Q: What does optB88-vdW give for the (1 1 0) surface of InPd2Ti (Fm-3m) (4.5 Å thick layer)?
A: The E_vac − E_F is 4.5 eV.

Task: estimate the MACE-MPA-0 (machine-learned potential) result for the neutral P_In defect (site 1 of 2) in GaIn2P3 (Pmn2_1) (24-site supercell, all Δμ = 0 relative to the elemental phases).
Answer: formation enthalpy 1.7 eV

Task: estimate the r2SCAN+D3(BJ) result for the neutral N_Ga defect in GaHf4N2 (P2_1/m) (28-site supercell, all Δμ = 0 relative to the elemental phases) (remark: doubtful: it includes the strain energy of another functional's geometry).
Answer: formation enthalpy -1.1 eV

Task: estimate the HSE06 result for the (10-10) surface of TiHfGe (P-62m) (12.1 Å thick layer) (remark: doubtful: it includes the strain energy of another functional's geometry).
Answer: surface formation energy 2.4 J m⁻²

Q: What does HSEsol give for ScYN2 (Pmmm)?
A: The computed max. energy gap near E_F is 0.908 eV and the computed E_LUMO − E_HOMO is 0.908 eV.

Q: What does r2SCAN give for Cu3Ni4 (I4/mmm)?
A: The unit-cell edge length a is 2.482 Å and the c lattice constant is 24.74 Å.

Q: What does PBEsol give for the (1 1 0) surface of Ni2PdPt2Fe5 (P4/mmm) (7.4 Å thick layer)?
A: The computed electronic band gap is 0.0 eV.

Task: estimate the r2SCAN result for the Pb_Zn defect in zinc blende ZnO (x_Pb = 12.5%).
Answer: computed max. energy gap near E_F 1.045 eV and computed E_LUMO − E_HOMO 1.045 eV
Experimentally, undoped ZnO (zinc blende, F-43m) has a band gap of 3.27 eV.

Task: estimate the HSE06+D3 result for a 2D sheet of BSe (Fmm2) (4-layer-thick film) (remark: doubtful).
Answer: average electron effective mass 0.30 m₀

Q: What does HISS give for the neutral V_Sr defect in Al2PtSr (R-3m) (periodic cell with 32 atoms)?
A: The density of states N(E) averaged over approximately E_F ± 0.4 eV is 0.353 states/eV per atom.

Task: estimate the rMS-RPBEl result for the (1 0 0) surface of FePdOTe (P4/nmm) (5.8 Å thick layer).
Answer: density of states N(E) averaged over approximately E_F ± 0.2 eV 0.506 states/eV per atom, spin polarisation near the Fermi level -20.71 % and maximum atom-resolved spin moment 3.395 Bohr magnetons

Task: estimate the TASK result for S substituting for Te in ZnTe (F-43m) (3.7% S).
Answer: computed max. energy gap near E_F 2.351 eV and computed E_LUMO − E_HOMO 2.351 eV
When undoped ZnTe (cubic, F-43m) is measured, the band gap is 2.25 eV (300 K).

Task: estimate the r2SCAN result for Ga substituting for Sn in Cd2SnSiO6 (R3) (1 in 4).
Answer: unit-cell edge length a 5.184 Å, c lattice constant 14.77 Å, average nearest-neighbor distance at the 6-coordinate dopant site 1.997 Å and change in average atomic volume -1.340 %

Q: What does PBEsol give for Cu3AgCd2Si2Te8 (C2)?
A: The cell volume per atom is 28 Å³ per atom.

Task: estimate the r2SCAN result for the (11-20) surface of Nb3PdS6 (R-3) (5.8 Å film).
Answer: E_vac − E_F 5.4 eV

Task: estimate the PET-MAD-S 1.6 (machine-learned potential) result for the (10-10) surface of La2Cu3Si (P63/mmc) (14.3 Å film).
Answer: surface formation energy 1.0 J m⁻²